Calculated properties

When Sr$_2$IrCoSi$_2$ [P-4m2] is calculated with LDA, the volume is 22 Å3/atom.